Calculated properties

| compound | functional | remark | surface reaction energy ΔE, each adsorbate in its own cell [eV] |
|---|---|---|---|
| the reaction CHCCHCO* → CHCCHC* + O* on Rh(111) | optB88-vdW//rev-vdW-DF2 | not checked against measurements | 0.17 |